Calculated properties

Within PBE, the (010) surface of TiNb2CN2 (Imm2) (4.3 Å film) (remark: doubtful: it includes the strain energy of another functional's geometry) is found to have a specific surface energy of 1.36 J/m2.

Within LDA, the tetragonal intermetallic CoCu3 (110) surface (P4/mmm) (3.5 Å thick layer) is found to have a calculated E_gap of 0.00 eV.

the monoclinic Ni2GeSi (001) surface (P21/m) (5.7 Å thick layer) was studied in PET-OMat-S (machine-learned potential), where its specific surface energy equals 1.22 J/m2.

Within LDA, monoclinic hafnium tetrachloride (HfCl4) (P2/c) is found to have an E_form of -2.18 eV per atom. Measurements on it find a formation enthalpy of -236.66 kcal/mol (298 K, chlorination calorimetry).

cubic Zn4SeS3 (P-43m) was studied in PBE, where its static ε_r equals 9.8.

Within MACE-MPA-0+D3(BJ) (machine-learned potential), cubic Sn3SiC4 (P-43m) is found to have an atomic volume of 14.5 Å³/atom.

tetragonal intermetallic InSn (P4/mmm) was studied in LDA, where its N(E) within ~0.4 eV of E_F equals 0.539 states/eV per atom.

Within r²SCAN, cubic Ge5C3 (P-43m) is found to have an atomic volume of 14.4 Å³/atom.

Within GLLB-SC, rhombohedral BiSbS3 (R3m) is found to have a calculated lowest direct band-gap energy E_dir of 0.970 eV.

Within PBEsol, the tetragonal zirconium tantalum carbide ZrTaC2 (110) surface (P4/mmm) (6.8 Å thick layer) is found to have a specific surface energy of 1.67 J/m2.

Within PET-OMAD-S (machine-learned potential), tetragonal Pb2Sn2S2TeSe (P4/mmm) is found to have an atomic volume of 27.5 Å³/atom.

triclinic yttrium scandium tantalum oxide YScTa2O8 (P1) was studied in MACE-MPA-0 (machine-learned potential), where its arithmetic mean of the Voigt and Reuss shear moduli equals 54.28 GPa, its Hill-averaged Young's modulus equals 141.2 GPa, its Γ-point frequency of the computational cell's topmost phonon branch equals 793.0 1/cm, its Poisson's ratio (Voigt–Reuss–Hill average) equals 0.301, its longitudinal wave velocity of the polycrystalline aggregate equals 5.184 km s⁻¹ and its aggregate shear-wave velocity V_S equals 2.765 km s⁻¹.